Within ωB97M-V//ωB97X-D3(BJ) (ωB97X-V for some structures), the gas-phase reaction of Ru(C6H6) with SiH2Cl2 giving the oxidative-addition product RuH(SiHCl2)(C6H6) (remark: this method missed its lab check on transition metals' reaction enthalpies) is found to have an enthalpy of reaction at 298 K of -239.9 kJ/mol, a reaction free energy ΔG at 100 °C and 1 bar of -175.7 kJ/mol, a reaction free energy ΔG at 200 °C and 1 bar of -157.7 kJ/mol, a reaction free energy ΔG at 300 °C and 1 bar of -139.9 kJ/mol and a reaction free energy ΔG at 400 °C and 1 bar of -122.1 kJ/mol.

Within LAK on r2SCAN geometries, an O atom (bonded to 1 In, 1 Ga and 2 Zn; 2.99 Å from the defect) at an O vacancy (charge +2; the missing O was bonded to 2 In and 2 Zn; nearest metals Zn at 1.6 Å, Zn at 1.9 Å, In at 2.5 Å, In at 2.6 Å and Ga at 3.0 Å) in a-InGaZnO4 obtained at a quenching rate of 270 K ps⁻¹ (remark: such values missed their lab check; a learned potential made the glass; includes a lasting rearrangement of the glass) is found to have a ¹⁷O quadrupolar coupling constant C_Q of -2.89 MHz.

wz-GaN:Sr,Ti with 12.5% Sr and 12.5% Ti as percentages of all cation sites (zero stress, one Ga36Sr6Ti6N48 special quasirandom structure (SQS)) was studied in r2SCAN+rVV10 (remark: this method missed its lab check), where its in-plane optical dielectric constant (perpendicular to c) equals 6.11 and its ε∞,∥ equals 6.27.

Within B3LYP-D4/C-PCM, the first transition state in the aqueous cleavage of the Si-N bond of Si(NH2)3-NHSiH3 (a cluster model of silicon nitride) by HF with H3O⁺ (3 further explicit waters, etchant at 1 mol/L, its parts already together, associative path; at this point: Si-F forms) is found to have a Si–N distance to the leaving group of 1.683 Å, an imaginary-mode frequency νi (magnitude) of 114 cm⁻¹, an incipient Si–F bond length of 2.442 Å and an entering group–reaction centre–leaving group angle of 76 deg.

Within r2SCAN, wurtzite Al0.75Sc0.25N doped with 8.33% Ga on the cation sites (film orientation (0001), +3% biaxial strain, Al32Sc12Ga4N48 simulation cell, one quasi-random structure) (remark: the same calculation in r2SCAN+rVV10 missed its lab check) is found to have an in-plane optical dielectric constant (perpendicular to c) of 4.95 and an ε∞,∥ of 5.18.

The reaction GeH4(g) + Cl* → H* + GeH3Cl(g) (exchange with a surface group; the two bonds swap partners) at a surface Si atom on Cl-terminated Si(001)-(2×1) under −1.5% in-plane strain (lateral cell area of 2.29 nm²) was studied in rev-vdW-DF2//r2SCAN+rVV10 (remark: not checked against measurements; includes a rearrangement after desorption), where its overall reaction barrier, maximum energy rise from any state to a subsequent state, including product desorption equals 1.58 eV.

A Mo atom (bonded to 5 Cl, and to N of the surface) of intact adsorbed MoCl5 on bare TiN(100) surface (adsorption density 0.86 nm⁻²) was studied in r2SCAN on r2SCAN+rVV10 geometries (remark: may be in another magnetic state), where its Mo Bader charge (ground state) equals 1.56 e, its atoms-in-molecules (AIM) charge on Mo with the core vacancy present and its charge counted equals 1.16 e and its increase in the adsorbate's Bader electron population with the core hole (an overestimate of the charge transfer) equals 1.22.

Within HSE06-D3(BJ)//r2SCAN+rVV10, the reaction AsH3(g) → AsH2* + H* (dissociative adsorption) at the two atoms of one dimer (bare Si and bare Si) on clean 2×1-reconstructed Si(001) surface with one P impurity just beneath the reaction site (lateral cell area of 2.36 nm²) (remark: r2SCAN+rVV10 missed its lab check on barriers; a lower path may exist; its electronic state is in doubt) is found to have a TS energy vs. separated reactants of -0.62 eV and a reverse barrier height Eb,rev of 2.11 eV.

Within PBEsol ΔSCF on r2SCAN geometries, an O atom (bonded to 2 Hf at 1.99 to 2.01 Å and 1 Ti at 2.36 Å; 2.0 Å from the defect's centre; 2.3 Å into the monoclinic HfO2(010) from the electrode's outer plane) at an O vacancy (4.2 Å into the monoclinic HfO2(010) from the electrode's outer plane) in a stack of TiN(001)/monoclinic HfO2(010)/TiN(001) capacitor (remark: atoms' shifts narrowly missed their lab check; one small model of the interface; the stack has a lower, rebuilt form; atoms move off their sites; the shift's zero is unsure by a few tenths of an eV) is found to have an O 1s core-level shift relative to the mean binding energy 3 to 5.5 Å from the metal in defect-free monoclinic HfO2(010) of -0.28 eV, an initial-state term of ΔEB(O 1s) relative to the mean EB at 3–5.5 Å from the metal in defect-free monoclinic HfO2(010) of 0.07 eV and a core-hole screening contribution to the O 1s BE shift, referenced to the average over sites 3–5.5 Å from the metal in defect-free m-HfO2(010) of -0.35 eV.

A tungsten-for-hafnium substitution (W_Hf) in m-hafnium oxide (defect charge +1, electron spin 1/2, point symmetry ~C1) was studied in PBEsol on HSE06 geometries, where its net unpaired spin on all hafnium atoms combined equals 0.06 electrons, its net unpaired spin on all oxygen atoms combined equals 0.25 electrons and its net unpaired spin on all tungsten atoms combined equals 0.69 electrons.

Within optB88-vdW//rev-vdW-DF2, the reaction CH3C(C)C(C)CH2* + O* → CH3C(C)C(C)CH* + OH* on Ru(10-11) (remark: the same calculation in rev-vdW-DF2 missed its lab check) is found to have an activation barrier from reactants adsorbed at infinite separation of 1.90 eV.

Within PBE0-D3(BJ)/SMD//B3LYP-D4, the aqueous reaction HF + GeH(OH)2(SiH3) → H2 + GeF(OH)2(SiH3) (undissociated molecules at 1 mol/L in pure water, no explicit solvent) (remark: checked against only a few measurements; the continuum hydrates HF too weakly) is found to have a G(products) − G(reactants) at 25 °C of -49.0 kJ/mol.